First-principles data

crystal; system; functional; remark; ΔΔE_ads vs. clean surface (positive = weaker binding) [eV]
Mo(N(CH3)2)4 adsorbed on Mo(110) precovered with 11.4 H per nm²; A = 1.75 nm²; RPBE//rev-vdW-DF2; "the same calculation in rev-vdW-DF2 missed its lab check on clean surfaces; an adsorbed state may be short-lived"; 0.90
Rh(acac)(cod) adsorbed on Rh(111) precovered with 5.7 NH per nm²; 1.57 nm² cell, acac: acetylacetonate, cod: 1,5-cyclooctadiene; rev-vdW-DF2; "this method missed its lab check on clean surfaces; it binds differently on the clean surface"; 1.39
Ru(acac)2(CO)2 adsorbed on Ru(0001) precovered with 12.6 Si per nm²; 1.59 nm² cell, acac: acetylacetonate; RPBE//rev-vdW-DF2; "the same calculation in rev-vdW-DF2 missed its lab check on clean surfaces; the surface itself rearranges; an adsorbed state may be short-lived; the layer has a lower arrangement that the search missed; the search may have missed a lower arrangement of the layer; it binds differently on the clean surface"; -0.14
MoO2Cl2 on the Si-terminated tetragonal MoSi2(112) surface at an initial O coverage of 12.1 atoms/nm²; A = 1.24 nm²; RPBE//rev-vdW-DF2; "the same calculation in rev-vdW-DF2 missed its lab check on clean surfaces; the surface itself rearranges; an adsorbed state may be short-lived; it may split as it lands; the layer has a lower arrangement that the search missed; may include a further rebuilding of the surface; it binds differently on the clean surface"; 1.00
HCl adsorbed on Ir(111) already carrying 5.8 CO adsorbates per square nanometre; A = 1.03 nm²; rev-vdW-DF2; "this method missed its lab check on clean surfaces; it binds differently on the clean surface"; 0.01
Al(C2H5)3 adsorbed on Al-terminated θ-CuAl2(001) precovered with 1.1 dmap per nm²; 1.83 nm² cell, dmap: 1-dimethylamino-2-propoxide; rev-vdW-DF2; "this method missed its lab check on clean surfaces; it may split as it lands; the clean surface's cell may differ in width"; -0.08
atomic Al adsorbed on Al/Ni-terminated NiAl(110) precovered with 12.2 Al per nm²; A = 1.64 nm²; optB88-vdW//rev-vdW-DF2; "the same calculation in rev-vdW-DF2 missed its lab check on clean surfaces; the surface itself rearranges; the clean surface's cell may differ in width"; -0.37